DFT results

Formula  Symmetry  Case  Functional  Remark  Result
ZrTiAs$_2$  R3m  (11$\bar{2}$0)-oriented surface, 7.3-Å-thick slab  PBEsol  -  work function Φ 4.16 eV
HgZn3S4  Pm  neutral S interstitial, 32-atom cell  HSE06  -  largest displacement magnitude among host-lattice atoms 1.153 angstrom
K2Cd2F2Br3Cl  Pm  -  HSE06  -  mass density 3.498 g cm⁻³; mean nearest-neighbour distance 2.480 angstrom; lattice parameter along the a axis 7.606 angstrom; b 4.115 angstrom; c lattice constant 9.871 angstrom; cell angle beta (conventional cell) 108.8 °
MgCdCu3Si  P63mc  -  TM  doubtful: it includes the strain energy of another functional's geometry  excess enthalpy over a mechanical mixture of P63/mmc Mg$_2$Cu$_3$Si and P63/mmc Cd$_2$Cu$_3$Si -11.29 meV/atom